DFT results

Compound & Space group & System & Method & Remark & Result \\
\hline
uncovered (110) face of molybdenum & - & surface Mo atom (bonded to 10 Mo, and to Cl of the adsorbate; level with the adsorbate-free surface's top heavy atom; one of 8 alike) beside the adsorbed product of the step MoCl3* → MoCl2* + Cl* (earlier: MoCl5 dissociates at its bond to Cl, then the fragment gives Cl to the face), adsorbate coverage of 0.89 per nm² & RPBE ΔSCF on r2SCAN+rVV10 geometries & its lab check passed, but had no case like this; the product may have lower forms & Mo 3d5/2 core-level binding energy relative to E$_{F}$ (calibrated against one experimental peak) 227.73 eV; molybdenum 3d5/2 core-electron binding energy shift (ΔCEBE) from the same level in the substrate -0.17 eV \\
the gas-phase dissociative electron attachment e⁻ + AlCpMe2 → AlCpMe + CH3⁻ & - & - & ωB97M-V//ωB97X-D3(BJ) & not checked against measurements & thermodynamic energy threshold E$_{thr}$ at 0 K 3.34 eV \\
Ru & Fm-3m & Pd on Ru's site at the coherent twin boundary on (111) & r²SCAN & - & Bader charge of Pd at the site nearest the fault plane -0.28 e; d$_{min}$(Pd–X) at the site nearest the fault plane, X = any neighboring atom 2.685 Å; palladium Bader net charge away from the fault (bulk-like site) -0.28 e; shortest interatomic distance to Pd at a site far from the fault 2.713 Å; relaxation volume Ω$_{rel}$ in the bulk-like region distant from the fault 1.3 Å3 \\
pristine TiN(100) & - & ordered monolayer of the thiol C18H38S (R-SH → RS* + ½ H2, R = octadecyl), 4.48 molecules/nm², 2 per cell & optB88-vdW on rev-vdW-DF2 geometries & this kind of calculation missed its lab check; such changes were mostly too negative; noisy by about 0.05 eV & ΔΦ 0.92 eV \\
InGaZnO$_{4}$ (amorphous, 6.9 surface OH per nm²) & - & surface O atom (bonded to Zn and Ga, and to Mo of the adsorbate; 0.6 Å below the adsorbate-free surface's top heavy atom) beside reacted MoO2Cl2 (split into ClMoO2 (on O) and Cl (on Ga)), adsorbate coverage of 0.86 per nm² & r2SCAN on r2SCAN+rVV10 geometries & one small patch, and a learned potential made the glass; the surface is metastable, as it has a lower form; other products may be lower & ground-state Bader charge of O -1.14 e; final-state Bader charge of O, including the core-hole charge -0.74 e \\
gaseous AlMe2(Me-amd) & - & name: (N,N'-dimethylacetamidinato)dimethylaluminium & r2SCAN-D4//ωB97X-D3(BJ) & not checked against measurements & vertical ionization energy 7.75 eV; adiabatic ionisation potential (AIP) 7.49 eV \\
gaseous TeMe(NHMe)⁻ & - & doublet, anion of: methyl(methylamido)tellurium & ωB97X-D3(BJ) & the ion is at best metastable & net Hirshfeld charge on the Te atom -0.38 e; Hirshfeld charge of the methyl ligand -0.19 e; Hirshfeld charge on the methylamido ligand -0.43 e; Hirshfeld spin density on Te 0.47; Hirshfeld spin on the Me ligand 0.03; Hirshfeld spin population on the methylamido ligand 0.50 \\
F-43m GaAs containing 3.4×10²⁰ cm⁻³ of Se_As defects (1.56% of As sites) & - & periodic neutral impurities, r2SCAN lattice of the undoped host, spin-orbit coupling neglected & TASK on r2SCAN geometries & not checked against measurements & folding-corrected band slope dE/dk at the Fermi surface relative to the undoped band's 0.97; unfolded spectral weight at the Fermi wave vector k$_{F}$ 98 %; Se-projected weight of the band at E$_{F}$ 3.5 %; host band weight on the substitution site before doping (at the Fermi surface) 0.6 % \\